First-principles data

r2SCAN meta-GGA gives KNbCl6 in R-3 (P = 8 GPa) an εs of 9.4.
r2SCAN meta-GGA predicts that Mg2SiGeN4 in Pc has an εs of 8.5.
r2SCAN meta-GGA predicts that Mg3ZnTe4 in P-43m ((111) biaxial strain, ε = +3%) has an εs of 8.5.
DFT (PBEsol) gives Mg3ZnSi4As8 in P1 (remark: doubtful) an εs of 12.9.
DFT (PBEsol) gives CsNa2SbSe3S in Cm an εs of 8.2.
r2SCAN meta-GGA predicts that ScOBr in P4/nmm has an εs of 31.2.
DFT (PBEsol) gives Bi2VSbO8 in I-4 (P = 10 GPa) an εs of 39.2.
r2SCAN meta-GGA gives Ba3La4O9 in R3 an εs of 29.0.
r2SCAN meta-GGA gives CuInSiTe4 in I-4 an εs of 11.7.
r2SCAN meta-GGA gives Ga2SiS in I-42d (+2% uniaxial strain along [100], other dimensions held) an εs of 14.4.
DFT (PBEsol) gives AgAlO2 in P63/mmc (+2% axial strain in the [0001] direction) an εs of 10.9.
r2SCAN meta-GGA predicts that SrScAgSe3 in Cmcm has an εs of 27.2.
DFT (PBEsol) gives Al5As4Sb in I-4m2 (remark: doubtful) an εs of 12.1.
DFT (PBEsol) predicts that Ca2ZnO3 in Pnma has an εs of 15.4.
r2SCAN meta-GGA gives BaSrHf2O6 in R3 an εs of 13.1.
r2SCAN+D3(BJ)-ATM predicts that Rb2TeO4 in I-42m has an εs of 4.2.